When cubic ZrO2 is calculated with TPSS (remark: doubtful: it includes the strain energy of another functional's geometry), the formation energy is -3.47 eV/atom. Experiment gives ZrO2 (phase not stated) a formation enthalpy of -1096.7 kJ/mol.

We ran r²SCAN on In4AuCu2 (C2/m, no. 12) and found that its density of states within about 0.2 eV of the Fermi level is 0.356 states/eV per atom, its shear modulus (Hill average) is 27.81 GPa, its Young's modulus (Hill average) is 74.64 GPa, its Poisson's ratio (Hill average) is 0.342, its longitudinal speed of sound in a polycrystal is 3.580 km/s and its transverse speed of sound in a polycrystal is 1.755 km/s.